Calculated properties

formula, space group, case, functional, iridium isomer shift referenced to metallic iridium [mm/s]
CuCrIrO6, Cc, 193Ir Mössbauer spectrum, DFT (r2SCAN), 0.44